Simulation summary

crystal; case; method; remark; transition level above valence band of 4H-SiC (+2/0) [eV]; transition level below conduction band of 4H-SiC (+2/0) [eV]; transition level above valence band of amorphous SiO2 (+2/0) [eV]; transition level below conduction band of amorphous SiO2 (+2/0) [eV]
oxygen monovacancy in the near-interface region of nitrogen-incorporated SiO2 on the 4H-SiC polar faces; 3.9 Å into the amorphous SiO2 film, measured from interface 1 (Si-polar (0001) surface of 4H-SiC in contact with nitrided SiO2), site with 2-fold coordination to Si; HSE06; "one site in one model; not converged with the cell's size; this method missed its lab check"; 0.47; 2.67; 2.99; 4.48